- gaseous tBuNHNH2, name: tert-butylhydrazine: ωB97X-D3(BJ) longest N-H bond 1.017 Å, separation between the nitrogen atoms 1.420 Å